formula	symmetry	system	method	r²SCAN-based G₀W₀ offset of the lowest unoccupied d level above the conduction band edge [eV]
NaMnSb	P4/nmm, No. 129	start: r²SCAN	spin-polarised G0W0 from r2SCAN	0.00